Simulation summary

[r²SCAN molecular dynamics] surface of amorphous HfO2, initially bare, where 2.5 O per nm² are each replaced by 2 Br, recoil ejection of Hf from the surface, kick along the outward normal to the Hf atom, which has 3 Hf-O and 4 Hf-Br bonds to the surface and lies 1.62 Å below the highest atom, 1.19 nm² cell at 0 K, one trajectory after a recoil of 12.24 eV, the departing fragment being the kicked atoms with any ligands that hung on them, less any that have broken away (remark: may be off, as the trajectory didn't conserve energy well; a learned potential made the glass): departing fragment's kinetic energy normal to the surface at 335.92 fs = 0.17 eV, departing fragment's kinetic energy normal to the surface at 434.92 fs = 0.27 eV, departing fragment's kinetic energy normal to the surface at 710.91 fs = 0.29 eV, departing fragment's kinetic energy normal to the surface at 848.9 fs = 0.16 eV